When CF₂ adsorbed at the a-Al₂O₃ surface with an F density of 7.2 per nm² (molecularly adsorbed at 0.90 per nm²) is calculated with RPBE-D3//r²SCAN+rVV10 (remark: not checked against measurements; one small patch, and a learned potential made the glass; the surface is metastable, as it has a lower form; at best metastable, as a reacted form is lower in r2SCAN+rVV10), the Ead (negative values indicate attraction to the surface) is -0.93 eV.